Calculated properties

Calculations on Hf4CN2 in I4/mmm with vdW-DF-cx (remark: doubtful: it includes the strain energy of another functional's geometry) yield an enthalpy of formation of -1.6 eV atom⁻¹.
With r2SCAN meta-GGA, we obtain for alpha-PbF2 in Pnma a total (electronic + ionic) dielectric constant of 40. As measured, PbF2 (phase not stated) has a static permittivity of 26.3 (298 K).